| Compound | Symmetry | System | Functional | Remark | Result |
|---|---|---|---|---|---|
| Si3H8 at Ni-terminated Ni2Si(100) (δ phase, b < a < c axis convention) precovered by 5.7 Cl per nm² | - | 1.05 nm² cell | optB88-vdW//rev-vdW-DF2 | the same calculation in rev-vdW-DF2 missed its lab check on clean surfaces; an adsorbed state may be short-lived; it may split as it lands | adsorption energy, with more negative values meaning stronger binding -1.48 eV |
| elementary step CH2CCHNH2* → CH2CCHNH* + H* on the Al/Cu-terminated θ-CuAl2(101) surface | - | - | optB88-vdW//rev-vdW-DF2 | not checked against measurements | reaction energy at infinite separation of the adsorbed species -0.40 eV |
| Si(111) with a monolayer of hydrogen (one H bound to each top Si) | - | reaction Si-H* + Ti(NMe2)4 → Si-Ti(NMe2)3* + HNMe2 (ligand exchange on a hydrogen-ended surface), 1.15 nm² cell | RPBE//r2SCAN+rVV10 | not checked against measurements | E_ads before reaction (negative = bound) 0.55 eV; reaction energy from separated reactants to separated products 0.87 eV |
| HfN | Fm-3m, cubic | indium diffusion by exchange with a vacancy, on Hf's site, paired with a vacancy of Hf | RPBE on r2SCAN geometries | not checked against measurements; activation energies built on it missed their lab check | 3D migration barrier 4.23 eV; peak energy of the highest impurity–vacancy exchange step, measured from the most strongly bound impurity–vacancy pair 1.48 eV |
| Al on Si's site near the interface of SiO2 on the polar faces of Al0.25Ga0.75N | - | 1.3 Å into the amorphous SiO2 from interface 2, the N face, (000-1), of Al0.25Ga0.75N against SiO2, at a site bonded to 1 N + 3 O | HISS | one site in one model; shallow levels aren't counted | thermodynamically stable charge state for EF at the Al0.25Ga0.75N valence band maximum 1 e; stable charge state at the CBM of Al0.25Ga0.75N -1 e |
| perovskite SrTiO3 with 2 Nd for Sr and 2 Al for Ti in 8 formula units | - | one quasi-random cell, stress-free, space group Cm, pseudocubic axes a ≤ b ≤ c | r2SCAN+rVV10 | not checked against measurements | unit cell parameter a 3.847 Å; cell length b 3.863 Å; c-axis length 3.863 Å; volume per f.u. 57.40 Å^3; mean bridging-anion bond angle between neighbouring octahedra 168.4 °; greatest deviation of any interaxial angle from 90° 0.2 ° |
| aqueous Si–N cleavage of the Si(NH2)3-NHSiH3 cluster model of SiN_x with water as the reactant and H3PO4 as the promoter | - | 3 further explicit waters, etchant at 1 mol/L, associative path | LC-ωPBE-D3(BJ)/SMD//B3LYP-D4 | this method missed its lab check | fourth transition-state free energy with respect to infinitely separated reactants (hydrogen transfer, 25 °C) -40.6 kJ mol⁻¹; free energy of the adduct INT4 relative to the isolated reactants at 25 °C -51.0 kJ mol⁻¹; G(TS5, Si–N cleavage) − G(separated reactants) at 25 °C -33.0 kJ mol⁻¹ |
| rocksalt MgO | - | antimony at an interstitial site, in the lowest form on its migration path | DFT-r2SCAN | not checked against measurements | relaxation volume at charge -1, Fermi level at the top of the valence band 53.1 Å^3; Ω_rel for q = -1 with EF at the conduction-band minimum 43.3 Å^3 |
| rutile SnO2 | P4_2/mnm, tetragonal | gold replacing tin, net spin 1 μB at charge 0 and 2 μB at charge -1 | r2SCAN + one-dimensional multiphonon theory with HSE06 coupling | the spin is unsure; one charge would lose its carrier to a band; depends on where the coupling is taken; such values missed their lab check badly, and real capture can be far faster | direct nonradiative multiphonon electron capture cross section at T = 300 K, initial charge state 0 3.1e-20 cm² |
| lone Co adatom on the Ir-alloyed Ru(0001) surface, with Ir in 25% of top-layer sites | - | - | RPBE | the same calculation in r2SCAN+rVV10 missed its lab check on metal adatoms; the added element's arrangement is assumed | E_ads (vs. isolated atom, negative = bound) -3.482 eV |
| O + AlH(CH3)2 → OH + AlH(CH2)(CH3) (abstraction, gas phase) | - | - | ωB97M-V//ωB97X-D3(BJ) | this method missed its lab check on activation energies; the saddle lies below the separated products | enthalpy of activation at 298 K (triplet pathway, from separated reactants) -104.4 kJ mol⁻¹ |
| the second transition state in the aqueous cleavage of the Si-N bond of Si(OSiH3)2(NH2)-NHSiH3 (a cluster model of silicon oxynitride) by H2F3⁻ | - | 3 further explicit waters, etchant at 1 mol/L, associative path; at this point: H transfer | B3LYP-D4/C-PCM | - | Si(central)–N(leaving) bond length 1.784 Å; imaginary frequency (absolute value) 421 cm^-1 |
| As on Ga's site with added H near the interface of Al2O3 on cation-terminated In0.5Ga0.5As(001) | - | 0.6 Å into the In0.5Ga0.5As from interface 1, the upper cation-terminated (001) face of In0.5Ga0.5As against Al2O3 | DFT-HSE06 | one site in one model; the passivant doesn't stay bonded at the defect | net magnetic moment (spin only) in charge state +1 0.00 μ_B |
| Al(CH3CH(CH2)CH3)3 adsorbed on the Al-terminated NiAl(100) surface | - | - | rev-vdW-DF2 | this method missed its lab check on binding energies; some starts fell apart, so it may be short-lived | harmonic-oscillator adsorption free energy at 10 Pa, 200 °C -0.33 eV; harmonic-oscillator adsorption free energy at 10 Pa, 300 °C -0.03 eV; harmonic-oscillator adsorption free energy at 10 Pa, 400 °C 0.28 eV |
| vacant oxygen site near the boundary between (001)-oriented SnO and its amorphous Al2O3 overlayer | - | 7.6 Å into the SnO from interface 1, total charge 0, reaction: the O vacancy + H2 → 2 H on its cations | HSE06+D3(BJ) + transition-state theory with a kT/h prefactor | one path at one site in one model; not checked against measurements | log10(k_forward [s⁻¹]), ZPE included, at 125 °C 10.1; log10(k_forward [s⁻¹]), ZPE included, at 400 °C 11.5; log10(k_reverse [s⁻¹]) at 125 °C, incl. ZPE -0.4; log10(k_reverse [s⁻¹]) at 400 °C, incl. ZPE 5.3 |
| amorphous indium gallium oxide with an atomic In:Ga ratio of 2:1 | - | O atom (bonded to 4 In; 3.87 Å from the defect) at an O vacancy (charge 0; the missing O was bonded to 2 In and 1 Ga; nearest metals In at 1.6 Å, Ga at 1.7 Å, In at 2.6 Å, In at 3.3 Å and In at 3.6 Å) | HSE06 on r2SCAN geometries | such values missed their lab check; a learned potential made the glass | C_Q (e²qQ/h) of ¹⁷O -2.14 MHz |
| amorphous indium gallium zinc oxide with an atomic ratio of In:Ga:Zn = 1:3:6 | - | In atom (bonded to 5 O; 3.54 Å from the defect) at an O vacancy (charge 0; the missing O was bonded to 1 Ga and 3 Zn; nearest metals Ga at 1.4 Å, Zn at 1.7 Å, Zn at 1.8 Å, Zn at 2.5 Å and Zn at 3.5 Å) | DFT-r2SCAN | such values missed their lab check, which had only other elements; a learned potential made the glass; the sign means little, as η is near 1 | quadrupole coupling constant C_Q of ¹¹⁵In -140 MHz; η (EFG) 0.99 |
| MFM capacitor at V = 0 (film: Pca21 ZrO2 (001), both electrodes: Mo (110)) | - | 8 cation planes thick, bcc Mo strained to fit the film, abrupt single-domain model, polarization counted from cubic fluorite, with 1/2 O removed and 1/2 N added for each outermost cation at its top interface, polarized away from the top interface | LDA on r2SCAN+rVV10 geometries | not checked against measurements; includes any change in the interface's reconstruction | energy change from the stoichiometric interface (relative to O2 and N2 at 0 K, uncorrected) 2.18 eV per O replaced |
| Be/Si co-doped rocksalt GaN with 4.17% Be and 4.17% Si on the cation sites | - | stress-free, one quasi-random Ga44Be2Si2N48 cell | r2SCAN+rVV10 | - | effective coordination number around Ga 5.9; mean bond length around Ga 2.097 Å; effective coordination number around Si 5.9; mean bond length around Si 1.949 Å; effective coordination number around Be 3.0; mean bond length around Be 1.729 Å |
| [La(C2O4)2(H2O)4]- (solvent: water) | - | dodecahedral, singlet, ligand bound by 4 carboxyl O; ligand, in any protonation state: oxalate | B3LYP-D4/C-PCM with 12 explicit outer waters | - | avg. d(La–O_carboxyl) 2.567 Å; mean La–O(H2O) bond length 2.655 Å; number of hydrogen bonds donated to outer-sphere water molecules 8; H-bond count with outer waters (solute as acceptor) 9 |
| reaction Al(dmap)I* → Al(dmap)* + I* on Al/Cu-terminated η2-CuAl(001) (axes b < c < a) | - | dmap: 1-dimethylamino-2-propoxide | rev-vdW-DF2 | this method puts whole depositions too far uphill | reaction energy at infinite separation of the adsorbed species 0.03 eV |
| monoclinic ZrO2 | P2_1/c, monoclinic | tungsten replacing zirconium | DFT-r2SCAN | the spin is unsure; this charge state isn't settled | W local moment for q = +1 (PAW sphere) 0.83 μ_B; W local moment for q = -3 (PAW sphere) 0.74 μ_B |
| Ge atom inserted into amorphous In2O3 | - | charge +4, Fermi level at mid-gap, mean over cells' lowest sites | HSE06 on r2SCAN geometries | not checked against measurements; a learned potential made the glass | incorporation energy relative to an isolated Ge atom -9.44 eV |
| vitreous Nb2O5 | - | reaction Nb-O + HBr → Nb-Br + H-O of one molecule with one Nb-O bond, at one 2.01 Å bond picked as typical, with the attacked Nb bonded to 5 O, and the leaving O to 2 Nb at an angle of 141° to the bond | rev-vdW-DF2 on r2SCAN+rVV10 geometries | the same calculation in r2SCAN+rVV10 missed its lab check on reaction energies; a learned potential made the glass; other bonds change too; the search is unsure in glasses with a metal; the molecule splits at another bond first; the attacked bond doesn't fully break | reaction energy ΔE referenced to the isolated molecule and the bare glass, negative if favorable -0.05 eV |